At the DFT-LDA level, sapphire (aluminium oxide) (under 10 GPa pressure) shows a lowest ω_opt(Γ) (< 0 if imaginary) of 326.2 cm⁻¹.
According to DFT (r2SCAN), 3C-aluminium nitride (under biaxial strain of +2% in the (111) plane) has a lowest ω_opt(Γ) (< 0 if imaginary) of 624.1 cm⁻¹.